{"formula": "TaMoSe3S", "case": "two-dimensional (2D) nanosheet", "xc": "r2SCAN meta-GGA", "mean NN distance [Å]": 2.488, "separation of the outermost nuclei along the surface normal [Å]": 3.355, "lattice parameter along the a axis [Å]": 3.375, "lattice parameter b [Å]": 5.848, "average bond length from Se to its 3 closest atoms [Å]": 2.570, "average bond length from S to its 3 closest atoms [Å]": 2.429}
{"formula": "ordered Hf0.25Zr0.75O2", "sg": "Pmm2", "case": "neutral point defect Vac_O (site 2 of 6), supercell size: 24 atoms", "xc": "DFT (PBE)", "theoretical largest eigenvalue gap in the neighborhood of the Fermi level [eV]": 2.646, "theoretical HOMO-LUMO energy gap ΔE_HL [eV]": 1.027}